First-principles data

RPA@r²SCAN run on cubic perovskite SrWO3 (remark: doubtful: it includes the strain energy of another functional's geometry) finished: ΔH_f = -2.52 eV/atom
r²SCAN+rVV10 run on Ni2AgCuIn8 (space group P422) finished: ΔH_f = -0.09 eV/atom